Computed values

When the point defect Se_O in cubic In2O3 (spin-polarized, total moment 1 μB at charge state +1 and 0 μB at charge state 0) is calculated with DD-r²SCAN (remark: one charge is never the lowest (negative U)), the (+1/0) CTL above the VBM is 1.80 eV and the (+1/0) CTL below the CBM is 1.72 eV.

When the Mg_Zr–Ti_Zr center in monoclinic O2Zr (minimum-energy configuration at every charge state) is calculated with r2SCAN (remark: the pair may not be bound; its two charges lie on unlike sites or axes; not checked against measurements), the (-2/-3) CTL above the VBM is 3.85 eV, the rate of change with pressure of ET − EV for the (-2/-3) level is 25 meV/GPa and the ∂(E_CBM − ε(-2/-3))/∂P is -24 meV/GPa.

We ran HSE06 on the B_C–Sc_Si center in 4H-CSi (minimum-energy configuration at every charge state) (remark: the pair may not be bound; its two charges lie on unlike sites or axes; not checked against measurements) and found that its (-1/-2) CTL above the VBM is 2.42 eV, its rate of change with pressure of ET − EV for the (-1/-2) level is 7 meV/GPa and its ∂(E_CBM − ε(-1/-2))/∂P is -5 meV/GPa.

When an Ni atom dissolved interstitially in amorphous SiBCN with 8% H content (energetically preferred site of each cell, arithmetic mean over cells) is calculated with HSE06 on r²SCAN geometries (remark: not checked against measurements; the glass is a bond-switching model; the guest binds to a flaw of the glass in some cells; charge or spin leaves the guest in some cells; an electronic state is unsure; this method may prefer other sites), the (+2/+1) CTL above the VBM is 1.38 eV.

When the V_N–H_i center in β-N4Si3 (N site type: 3 × Si at mean 1.74 Å, spin polarization 1 μB at q = -1 and 0 μB at q = -2, metastable minimum used for q = -2) is calculated with HSE06 (remark: one charge is never the lowest (negative U)), the (-1/-2) CTL above the VBM is 3.96 eV and the (-1/-2) CTL below the CBM is 1.81 eV.

When one additional Ag atom in an amorphous SiO2 network carrying one OH group per six Si atoms (energetically preferred site of each cell, arithmetic mean over cells) is calculated with r2SCAN (remark: not checked against measurements; the glass is a bond-switching model), the (+1/-1) CTL above the VBM is 4.24 eV.

When N on O's site next to S on O's site in β-Ga2O3 (C2/m) (in its lowest form at each charge) is calculated with HSE06 (remark: its two charges lie on unlike sites or axes; not checked against measurements), the (+3/+1) CTL above the VBM is 1.27 eV, the rate of change with pressure of ET − EV for the (+3/+1) level is -7 meV/GPa and the ∂(E_CBM − ε(+3/+1))/∂P is 53 meV/GPa.

We ran G0W0 from r²SCAN + r²SCAN relaxation energies on bismuth substituting for aluminum in alpha-aluminium trifluoride (R-3c) (remark: spin-orbit coupling matters here, and is left out; an unsure finite-size correction; a charge may not be stable; the host's gap may be too narrow; not converged with the cell's size; not checked against measurements) and found that its (-1/-2) CTL above the VBM is 11.23 eV.